At the DFT-PBEsol level, Ga_Sn (site 1 of 3) in Sn3WO8 (No. 47) (11.1% Ga) shows a lattice parameter b of 6.717 Å, a c-axis length of 6.815 Å, an avg. dopant–NN distance (6 neighbors) of 2.020 Å and a relative change in volume per atom of -2.665 %. According to DFT-r2SCAN, a neutral Co-on-Si antisite in fluorite-type CoSi2 (Fm-3m) (24-atom cell) has a N(E) within ~0.4 eV of EF of 0.368 states/eV per atom, a spin polarization near the Fermi level of 7.40 %, a total magnetization of the cell of 1.841 μ_B and a maximum spin magnetic moment on a single atom of 1.677 μ_B. According to PBE+D3(BJ), the (110) surface of stishovite (SiO2) (P42/mnm) (11.9 Å film) has a surface formation energy of 1.62 J/m². In experiments on SiO2 (amorphous), the mean surface energy is 0.259 J/m² (296 K, surface enthalpy, dried precipitated silica gel, heat of solution calorimetry). According to PET-MAD-S 1.6 (machine-learned potential), the (11-20) GaBNSb surface (No. 156) (3.4 Å film) has a surface formation energy of 0.07 J/m². At the SevenNet-l3i5 (machine-learned potential) level, the (111) surface of Co (Fm-3m) (16.0 Å film) shows a surface formation energy of 1.82 J/m². Experiment gives Co (Fm-3m) a mean surface energy of 1.95 J/m² (solid at melting point). At the DFT-r2SCAN level, a neutral Hg-on-Cd antisite (site 3 of 5) in Cd5HgS6 (P3m1) (36-atom cell, from the pure elements) shows an energy of formation of 1.22 eV. According to DFT-r2SCAN, Al2Ga4P3As3 (No. 8) has a theoretical largest eigenvalue gap in the neighborhood of the Fermi level of 1.429 eV and a theoretical ε(lowest unoccupied) − ε(highest occupied) of 1.429 eV. At the PET-OMat-S (machine-learned potential) level, the (11-20) W2NbHfC3 surface (No. 160) (7.9 Å film) shows a surface formation energy of 2.71 J/m². At the r2SCAN+D4 level, Hg_Al (6-fold site) in Al2GaInO6 (No. 8) (1 in 6) shows a total magnetization of the cell of 1 μ_B and a maximum spin magnetic moment on a single atom of 0.193 μ_B. At the DFT (LDA) level, SnGe2Se3 (No. 8) (remark: doubtful: it includes the strain energy of another functional's geometry) shows a heat of formation of -0.29 eV per atom. According to DFT-PBE, the (11-20) PtNi surface (No. 187) (8.2 Å film) has a surface formation energy of 1.86 J/m². At the DFT-PBE level, the (001) Ni3Fe2 surface (No. 71) (12.6 Å film) shows a nearest-neighbor distance averaged over all atoms of 2.463 Å, a slab thickness between the outermost nuclei of 11.22 Å and a shortest interatomic distance of 2.446 Å.